Calculated properties

product-side complex on the gas-phase ligand-exchange pathway from NbH₃Cl₂ + SiH₄ to NbH₄Cl + SiH₃Cl, spin multiplicity 1 | ωB97X-D3(BJ) | Nb–Cl distance (bond broken in the reaction) 4.25 Å | bond order (Mayer) of the Nb–Cl bond broken on going from reactants to products 0.04 | Si–H distance (bond broken in the reaction) 3.35 Å | bond order (Mayer) of the Si–H bond broken on going from reactants to products 0.00 | Nb–H distance (bond formed in the reaction) 1.73 Å | Mayer bond index of the Nb-H bond that the reaction creates 0.93